| Formula | Space group | Theory | Remark | Energy of mixing ΔE_mix (reference states: Na3Sb and K3Sb, both in space group P63/mmc) [meV/atom] |
|---|---|---|---|---|
| hexagonal potassium sodium antimonide (K2NaSb) | #186 | WC | doubtful: it includes the strain energy of another functional's geometry | 35.12 |
| trigonal potassium sodium antimonide (K5NaSb2) | #156 | LDA | - | 18.10 |
| trigonal potassium sodium antimonide (KNa5Sb2) | #156 | rev-vdW-DF2 | doubtful: it includes the strain energy of another functional's geometry | 5.074 |